DFT results

IGTO glass (Ga:Sn:In = 39:32:29)
functional: r2SCAN+rVV10
remark: a learned potential made the glass
harmonic heat capacity (100 K): 0.170 J/(g K)
harmonic heat capacity (150 K): 0.253 J/(g K)
harmonic heat capacity (200 K): 0.318 J/(g K)
harmonic heat capacity (250 K): 0.367 J/(g K)
harmonic heat capacity (300 K): 0.403 J/(g K)
harmonic heat capacity (400 K): 0.448 J/(g K)

tantalum titanium barium oxide glass (Ta₀.₇₅Ti₀.₁₅Ba₀.₁O₂.₂₇₅)
functional: r2SCAN+rVV10
remark: a learned potential made the glass
harmonic heat capacity (500 K): 0.374 J/(g K)
harmonic heat capacity (600 K): 0.388 J/(g K)

niobium tantalum titanium tellurium oxide glass (Nb₀.₃₅Ta₀.₂₄Ti₀.₁₆Te₀.₂₅O₂.₂₉₅)
functional: r2SCAN+rVV10
remark: a learned potential made the glass
harmonic heat capacity (500 K): 0.477 J/(g K)
harmonic heat capacity (600 K): 0.494 J/(g K)

amorphous Si72La28 oxynitride with 69% N
functional: r2SCAN+rVV10
remark: a learned potential made the glass
harmonic heat capacity (100 K): 0.169 J/(g K)
harmonic heat capacity (150 K): 0.264 J/(g K)
harmonic heat capacity (200 K): 0.345 J/(g K)
harmonic heat capacity (250 K): 0.414 J/(g K)
harmonic heat capacity (300 K): 0.471 J/(g K)
harmonic heat capacity (400 K): 0.554 J/(g K)

amorphous Si50Mg27Y23 oxide
functional: r2SCAN+rVV10
remark: a learned potential made the glass
harmonic heat capacity (100 K): 0.239 J/(g K)
harmonic heat capacity (150 K): 0.379 J/(g K)
harmonic heat capacity (200 K): 0.492 J/(g K)
harmonic heat capacity (250 K): 0.581 J/(g K)
harmonic heat capacity (300 K): 0.651 J/(g K)
harmonic heat capacity (400 K): 0.751 J/(g K)

indium tin zinc zirconium oxide glass (In₀.₃₂Sn₀.₂₈Zn₀.₂Zr₀.₂O₁.₆₄)
functional: r2SCAN+rVV10
remark: a learned potential made the glass
harmonic heat capacity (100 K): 0.174 J/(g K)
harmonic heat capacity (150 K): 0.257 J/(g K)
harmonic heat capacity (200 K): 0.321 J/(g K)
harmonic heat capacity (250 K): 0.368 J/(g K)
harmonic heat capacity (300 K): 0.401 J/(g K)
harmonic heat capacity (400 K): 0.443 J/(g K)

amorphous Fe74B15Nb11
functional: DFT-r2SCAN
remark: a learned potential made the glass
harmonic heat capacity (100 K): 0.224 J/(g K)
harmonic heat capacity (150 K): 0.311 J/(g K)
harmonic heat capacity (200 K): 0.362 J/(g K)
harmonic heat capacity (250 K): 0.393 J/(g K)
harmonic heat capacity (300 K): 0.412 J/(g K)
harmonic heat capacity (400 K): 0.435 J/(g K)

silicon calcium zinc boron oxide glass (Si₀.₆₃Ca₀.₁₄Zn₀.₁₂B₀.₁₁O₁.₆₈₅)
functional: r2SCAN+rVV10
remark: a learned potential made the glass
harmonic heat capacity (100 K): 0.279 J/(g K)
harmonic heat capacity (150 K): 0.419 J/(g K)
harmonic heat capacity (200 K): 0.532 J/(g K)
harmonic heat capacity (250 K): 0.626 J/(g K)
harmonic heat capacity (300 K): 0.703 J/(g K)
harmonic heat capacity (400 K): 0.821 J/(g K)